crystal  symmetry  system  method  remark  result
MgThN₂  R3̄m, No. 166  -  DFT (r2SCAN)  -  magnetic moment 0.00 μB per atom
LiPb₄MnTa₅S₁₁  P3m1, No. 156  -  r2SCAN+rVV10  -  gain of a spin spiral over the lowest collinear order 34.3 meV per magnetic atom; period of the spin spiral 5 Å; angle from collinear of the spiral's nearest spins that turn 60 °; twist of the spin spiral 714 ° per nm
HfZrCo4Si2  P-6m2  -  DFT (r2SCAN)  -  shear modulus 89 GPa; Young's modulus 226 GPa
CuSiO₃  Pmma, No. 51  start: r²SCAN  DFT (r2SCAN)  -  band gap of the r2SCAN run from which G0W0 starts 1.65 eV
Sr₅Sn₂Ge  I4/mmm, No. 139  -  DFT (r2SCAN)  the magnetic order is undecided  largest atomic moment 0.16 μB; magnetisation 0.01 T; size of the spin polarisation at Fermi level 8 %; lead of parallel spins over the best other order 0.0 meV per magnetic atom
GeSeS₂(1 1 0)  P2₁2₁2₁, No. 19  -  DFT (r2SCAN)  -  ionization energy 5.84 eV
Ni₂WAl  P1̄, No. 2  -  DFT (r2SCAN)  -  density 10.86 g/cm³; energy above competing phases 79 meV/atom; states at Fermi level 0.46 per eV per atom
Ge₂SeS  Pmc2₁, No. 26  -  rev-vdW-DF2  -  formation energy -0.29 eV per atom
Ge₂SiP₄  R3̄, No. 148  -  r2SCAN+rVV10  -  formation energy -0.05 eV per atom
MgBO₂F  Pbca, No. 61  -  G0W0 with the Bethe-Salpeter equation (from r2SCAN)  estimated for the indirect exciton, with the direct one at 10.09 eV  calculated optical gap by G0W0 and the Bethe-Salpeter equation 9.83 eV
CsFeO₂  Pna2₁, No. 33  -  r2SCAN+U  -  bulk modulus 40 GPa
MgMo2O7  R-3  -  DFT (r2SCAN)  -  formation energy -2.31 eV per atom